Task: estimate the HSE06 + one-dimensional multiphonon theory result for a nearest-neighbor H_i–Sc_Hf pair in baddeleyite-type HfO2 (spin-polarized, total moment 1 μB at charge state -1 and 0 μB at charge state -2) (remark: one charge is never the lowest (negative U); the pair isn't bound at some charges; one vibration describes it poorly; the host also self-traps holes; other routes probably dominate; such values missed their lab check badly, and real capture can be far faster).
Answer: hole-capture cross section of the -2 charge state at 300 K, direct multiphonon process 9.1e-19 cm², hole-capture cross section of the -2 charge state at 150 K, direct multiphonon process 7.9e-19 cm², hole-capture cross section of the -2 charge state at 450 K, direct multiphonon process 2e-18 cm², nonradiative hole capture coefficient at 300 K, direct multiphonon emission, for a centre initially in charge state -2 6e-12 cm³/s and activation energy of the hole capture cross section near 300 K for charge state -2 0.03 eV

Q: What does r2SCAN + one-dimensional multiphonon theory with HSE06 coupling give for a nearest-neighbor N_i–H_i pair in 4H-SiC (spin-polarized, total moment 1 μB at charge state +1 and 0 μB at charge state 0) (remark: other routes probably dominate; such values missed their lab check badly, and real capture can be far faster)?
A: The direct NMP electron capture cross section, 300 K, charge state +1 is 1.1e-23 cm².